{"formula": "AlIn5As2P4", "sg": "P1", "xc": "hybrid DFT (HSE06)", "energy of mixing from In5AlAs6 and In5AlP6 in the R3 structure [meV/atom]": 2.426}